Compound	Method	Remark	Result
AsI + O⁻ channel of DEA to gaseous AsOI	r2SCAN-D4//ωB97X-D3(BJ)	not checked against measurements	thermochemical threshold energy at 0 K 3.55 eV
a single Zn adatom on monolayer MoS2	rev-vdW-DF2	the same calculation in r2SCAN+rVV10 missed its lab check on metal adatoms	adsorption energy from the free atom (negative if bound) -0.163 eV